DFT results

Crystal  Space group  System  Functional  Remark  Distance from the Br atom to its nearest neighbour, Al (charge 0) [Å]  Displacement of the Br atom from the lattice site (charge 0) [Å]
cubic ordered AlSb0.75As0.25  P-43m  bromine at the arsenic position, alloy with an ordered atomic arrangement  DD-RSH-CAM  this charge state isn't settled  2.53  1.08